{"formula": "GeSi9", "sg": "Cm", "case": "B substituting for Si (site 3 of 9), 1 in 27", "xc": "DFT-PBEsol", "remark": "doubtful", "substitution energy [eV]": 0.67}
{"formula": "RuNiCu3 (110) surface", "sg": "I4mm", "case": "3.6 Å thick layer", "xc": "DFT (LDA)", "work function [eV]": 4.94}
{"formula": "Nb2W3 (010) surface", "sg": "Fmmm", "case": "6.8 Å thick layer", "xc": "DFT-r2SCAN", "density of states within about 0.2 eV of the Fermi level [states/eV per atom]": 0.986}
{"formula": "Ni2TiAl", "sg": "Fm-3m", "xc": "DFT-r2SCAN", "density of states within about 0.4 eV of the Fermi level [states/eV per atom]": 0.727}
{"formula": "ScCu3In2O6 (010) surface", "sg": "C2/m", "case": "14.8 Å thick layer", "xc": "DFT-PBE", "computed smallest direct gap [eV]": 0.612}
{"formula": "bixbyite La2O3", "case": "Y_{La} (site 2 of 2), 1 out of 16", "xc": "DFT-PBEsol", "substitution energy [eV]": -0.29}
{"formula": "BaSrF2Cl2", "sg": "Imma", "xc": "DFT-PBE", "hole mass (harmonic mean over directions) [m_e]": 1.495, "shear modulus (Hill average) [GPa]": 18.57, "Young's modulus (Hill average) [GPa]": 48.67, "highest zone-centre vibration of the computed cell [cm⁻¹]": 296.4, "energy of mixing from SrFCl and BaFCl in the P4/nmm structure [meV/atom]": 10.55, "Poisson's ratio (Hill average)": 0.311}
{"formula": "Cs2Te (110) surface", "sg": "Pnma", "case": "9.7 Å thick layer", "xc": "DFT-PBEsol", "electron affinity [eV]": 1.45, "observed": "Cs2Te (Pnma): electron affinity = 0.2 eV (p-type)"}
{"formula": "TaNbVN3", "sg": "P3m1", "case": "C_{N} (next to 3 Ta and 3 V), 1 out of 12", "xc": "DFT (LDA)", "substitution energy [eV]": 2.39}
{"formula": "MgGaAlO4", "sg": "Imma", "case": "V_{Mg}^×, 28 atoms/cell", "xc": "DFT-PBEsol", "remark": "doubtful", "computed widest gap near the Fermi level [eV]": 3.313}
{"formula": "InGa2P3 (010) surface", "sg": "Imm2", "case": "11.8 Å thick layer", "xc": "MACE-MPA-0 (machine-learned potential)", "surface energy [J/m2]": 0.64}
{"formula": "In2Ga3AlAs6", "sg": "Pm", "xc": "DFT-PBEsol", "lattice constant a [Å]": 7.128, "lattice constant b [Å]": 4.115, "lattice constant c [Å]": 10.06}
{"formula": "TaWMoS6", "sg": "Cm", "case": "2D form, number of layers: 2", "xc": "PBE+D3(BJ)", "density of states within about 0.2 eV of the Fermi level [states/eV per atom]": 0.364}
{"formula": "Zn4Si3GeN8", "sg": "P1", "xc": "MACE-MPA-0 (machine-learned potential)", "transverse speed of sound in a polycrystal [km/s]": 4.574, "elastic Debye temperature [K]": 682.1}
{"formula": "rutile GeO2", "sg": "P42/mnm", "case": "neutral O vacancy, 24-atom cell, Ge-rich", "xc": "DFT (LDA)", "remark": "doubtful: it includes the strain energy of another functional's geometry", "formation energy [eV]": 2.13}
{"formula": "HfPtS4", "sg": "P2/m", "case": "sheet, 2 layers", "xc": "DFT-PBEsol", "remark": "doubtful: the cells may differ in a second way, such as a distortion that only some of them made, so their differences needn't come from the stated change", "ionization potential [eV]": 6.23}